| compound | space group | case | functional | remark | result | measured |
|---|---|---|---|---|---|---|
| RhCu3 | I4/mmm | (100) surface, 7.3 Å film | DFT-PBEsol | - | density of states within about 0.2 eV of the Fermi level 0.867 states/eV per atom | - |
| ScPt | - | (110) film, about 14 Å thick, with Ir for the outermost Pt | DFT-HSE06 | - | density of states within about 0.2 eV of the Fermi level 0.442 states/eV per atom | - |
| F₆RaSn | R-3 | (11-20)-oriented surface, thickness t = 11.3 Å | DFT-HSE06 | - | electron affinity 3.4 eV | - |
| KCuTe | P-6m2 | (11-20) surface, 15.4 Å film | HISS | - | ionization potential 4.5 eV | - |
| As₂O₃ (diarsenic trioxide) | P2₁ | isolated sheet, 2 layers thick | DFT (LDA) | - | calculated band gap 3.5 eV | bulk As2O3 (phase not stated): band gap = 4.0 eV |
| Ag2SnSSe2 | Cmc21 | (010) surface, 3.6 Å film | DFT-HSE06 | - | mean distance to the nearest neighbour 2.436 Å; distance between the film's outermost nuclei 2.153 Å; shortest distance between two atoms 2.327 Å | - |
| Ga₂PdRu | Fm-3m | (110)-oriented surface, thickness t = 6.4 Å | r2SCAN+SOC | doubtful: it includes the strain energy of another functional's geometry | surface energy 1.3 J/m² | - |
| RhAg3Zn4 | P4/mmm | (110) surface, 10.8 Å film | DFT (LDA) | doubtful | density of states within about 0.2 eV of the Fermi level 0.332 states/eV per atom | - |
| Cd6SSe5 | P31m | (10-10) surface, 6.4 Å film | DFT-r2SCAN | - | ionization potential 6.1 eV | - |
| CuHgInTe₃ | Cm | neutral Cu self-interstitial, supercell size: 36 atoms | DFT-r2SCAN | - | largest shift of a host atom 0.233 Å | - |
| Hg₂STe₂Zn | P3m1 | (11-20)-oriented surface, thickness t = 4.4 Å | TASK | - | ionization potential 5.5 eV | - |
| Al₃Ta₄ | P6/mmm | neutral interstitial N atom, 28-atom cell, Al-rich growth conditions | DFT-HSE06 | doubtful: it includes the strain energy of another functional's geometry | formation energy -0.7 eV | - |
| Au₄Yb | C2/m | In incorporated on the Au sublattice, 1/24 substitution | r2SCAN+D4 | doubtful: it includes the strain energy of another functional's geometry | substitution energy -0.1 eV | - |
| Ir2In3 | P-3m1 | (0001) surface, 22.0 Å film | DFT-HSE06 | - | density of states within about 0.2 eV of the Fermi level 0.445 states/eV per atom | - |
| Al₂C₆HfNb₇ | P3m1 | B incorporated on the C sublattice (site 6 of 6), dopant: B, 16.7% | LDA+SOC | - | density of states within about 0.4 eV of the Fermi level 0.265 states/eV per atom | - |
| NbO (niobium(II) oxide) | Pm-3m | W incorporated on the Nb sublattice, dopant: W, 8.33% | HISS | - | density of states within about 0.4 eV of the Fermi level 0.248 states/eV per atom | - |
| Hf5Te6Se2 | C2/m | - | DFT-PBEsol | - | volume 27 Å³ per atom | - |
| CaLa₅S₈ | I-4 | - | DFT-HSE06 | - | density of states within about 0.4 eV of the Fermi level 0.384 states/eV per atom | - |
| CoSTe | - | B incorporated on the S sublattice in a sheet, 1/12 substitution | DFT (LDA) | doubtful | work function 4.7 eV | - |
| ordered Sn₀.₀₆₂₅Ge₀.₁₈₇₅Si₀.₇₅ | Cm | neutral Si self-interstitial, 48-atom cell, chemical potentials of the pure elements | DFT-r2SCAN | - | formation energy 3.1 eV | - |
| Ta2RuSi2 | C2/m | neutral Si vacancy, 30-atom cell, from the pure elements | BEEF-vdW | - | formation energy 3.1 eV | - |
| C₄Ta₇W | Pm | neutral C self-interstitial, 24-atom cell, chemical potentials of the pure elements | rMS-RPBEl | doubtful: it includes the strain energy of another functional's geometry | formation energy 0.0 eV | - |
| Hf4Ti2Al3C3 | C2/c | Ge substituting for C (site 2 of 2), 1 in 6 | DFT-r2SCAN | - | lattice constant a 9.797 Å; lattice constant b 5.659 Å; lattice constant c 14.47 Å; mean distance from the doped site to its 6 nearest neighbours 2.464 Å; change in volume per atom 4.410 % | - |
| Al₂Ni₅Pd₆Pt₃ | C2 | - | DFT-HSE06 | doubtful | density of states within about 0.4 eV of the Fermi level 0.308 states/eV per atom | - |
| PtSi₂Zr₂ | P4/mbm | (100)-oriented surface, thickness t = 12.7 Å | DFT-PBEsol | - | surface energy 2.2 J/m² | - |
| Al₂FeGa₄Y₂ | I4/mmm | - | MACE-MPA-0 (machine-learned potential) | - | volume 18 Å³ per atom | - |
| ordered Ba₀.₅Sr₀.₅AgZn | P-3m1 | neutral Sr vacancy defect, 24-atom cell, chemical potentials of the pure elements | DFT-r2SCAN | - | formation energy 2.6 eV | - |
| RbNa2SbO4 | I-42m | - | r2SCAN+D3(BJ)-ATM | - | volume 17 Å³ per atom | - |
| IrCo2 | C2/m | - | GAM | - | net magnetic moment 1.5 μB per atom | - |
| AuCoS₂ | P6₃/mmc | (11-20)-oriented surface, thickness t = 6.6 Å | DFT-r2SCAN | - | ionization potential 5.6 eV | - |
| BaZnCl4 | Pbcn | neutral Cl vacancy (site 1 of 2), 24-atom cell | DFT-PBEsol | - | net spin moment of the cell 1 μB; largest spin moment on one atom 0.214 μB | - |
| Ta5Nb2MoC8 | C2/m | W substituting for Nb, 1 in 4 | MACE-MPA-0 (machine-learned potential) | - | substitution energy 1.4 eV | - |